DFT results

r²SCAN on HSE06 geometries predicts that the W(Hf)-Vac(O) associate in m-hafnium dioxide (charge -2, spin 1, on the O site with 3 Hf at a mean 2.08 Å, about C1 symmetry, nucleus: Hf with 6 O at 2.06 to 2.38 Å and 1 W at 2.75 Å, 2.75 Å from the atom with the most spin) (remark: hardly checked against measurements for such a metal; the ground state is unsure; the isotropic part lacks core polarization) has an isotropic hyperfine coupling constant of ¹⁷⁷Hf of -22.8 MHz and a dipolar ¹⁷⁷Hf hyperfine coupling constant T (A∥ = a_iso + 2T) of -0.80 MHz. PBEsol on HSE06 geometries gives the La(Zr)-Si(Hf) associate in HfZrO4 (hafnium zirconate) [Pc] (polar orthorhombic phase, Hf and Zr in alternate (001) planes, charge 0, spin 1/2, about C1 symmetry, nucleus: Hf with 7 O at 1.99 to 2.25 Å, 1.99 Å from the atom with the most spin) (remark: a lower, rearranged state exists; the isotropic part lacks core polarization) an isotropic hyperfine coupling constant of ¹⁷⁷Hf of -18.3 MHz and a dipolar ¹⁷⁷Hf hyperfine coupling constant T (A∥ = a_iso + 2T) of -0.44 MHz. r²SCAN on HSE06 geometries predicts that the La(Hf)-H(i) associate in hafnon (hafnium orthosilicate) (charge +2, spin 1, about C1 symmetry, nucleus: Hf with 8 O at 2.03 to 2.30 Å, 2.09 Å from the atom with the most spin) (remark: the defect's images may have set the spin's place; the isotropic part lacks core polarization) has an isotropic hyperfine coupling constant of ¹⁷⁷Hf of -8.06 MHz and a dipolar ¹⁷⁷Hf hyperfine coupling constant T (A∥ = a_iso + 2T) of -0.28 MHz.